## wurtzite-phase ZnO(0001) ALD starting surface with 5.6 bridging hydroxyls (OH) per nm², reaction O-H* + GaCl3 → O-GaCl2* + HCl (first ligand exchange), cell cross-section 1.08 nm² parallel to the surface
rev-vdW-DF2//r²SCAN+rVV10 results
remark: not checked against measurements; the polar slab has an unscreened field
energy of adsorption before reaction, with negative values for bound states: -2.69 eV
energy change on going from the separated reactants to the separated products: -1.18 eV
energy of reaction from isolated reactants to adsorbed products, before any product desorbs: -1.64 eV
energy of desorption of the gaseous product: 0.45 eV

## solution-phase oxidation by HO2⁻ of the Si–Si linkage in SiH2(OH)–SiH(SiH3)2 (a cluster mimicking silicon, with water as solvent), stepwise oxidative pathway, 1 M etchant, 3 added explicit waters
ωB97M-V/SMD//B3LYP-D4 results
remark: this method missed its lab check; the change with temperature is unreliable
Gibbs free energy of activation ΔG‡ at 80 °C for the greatest climb from the reactants or any previously reached minimum: 29.5 kJ mol⁻¹
base-10 logarithm of the per-bond Eyring rate in s⁻¹ at 80 °C and an etchant concentration of 1 mol L⁻¹: 8.5